DFT results

With r²SCAN, we obtain for CaAg2Se4 (I4_1/a) a density of 5.507 g/cm³, a mean distance to the nearest neighbour of 2.580 Å, a lattice constant a of 7.476 Å, a lattice constant c of 12.34 Å and a mean distance from the Se site to its 2 nearest neighbours of 2.517 Å.
With r²SCAN, we obtain for AuSn (I4/mmm) a density of 11.37 g/cm³, a mean distance to the nearest neighbour of 2.842 Å, a lattice constant a of 4.027 Å, a lattice constant c of 5.685 Å and a mean distance from the Sn site to its 10 nearest neighbours of 3.317 Å. Experiment gives AuSn (δ, P63/mmc) a density of 11700 kg/m³.